Computed values

When recoil-free γ-ray resonance absorption by iridium-193 in GeIrTe4 in C2/m is calculated with r2SCAN+rVV10, the quadrupole splitting ΔEQ of Ir is 1.26 mm/s, the iridium electric field gradient (Vzz) is 7.69 ×10²¹ V/m² and the asymmetry parameter of the electric field gradient at Ir is 0.62.